EOM-CCSD predicts that CaF2 in Fm-3m has a F-centre mean absorption energy ⟨E_abs⟩ (EOM-CCSD) of 3.83 eV, a lowest F-center absorption energy (EOM-CCSD) of 3.83 eV and an EOM-CCSD splitting of the F-centre absorption band of 0.00 eV. EOM-CCSD predicts that NaLiO in Pnma, #62 has a F-centre mean absorption energy ⟨E_abs⟩ (EOM-CCSD) of 4.61 eV, a lowest F-center absorption energy (EOM-CCSD) of 4.31 eV and an EOM-CCSD splitting of the F-centre absorption band of 0.51 eV.